Simulation summary

| formula | symmetry | method | electron band mass [m₀] |
|---|---|---|---|
| Al<sub>8</sub>AsP<sub>3</sub>Sb<sub>4</sub> | No. 160 | PBE+D3(BJ) | 0.22 |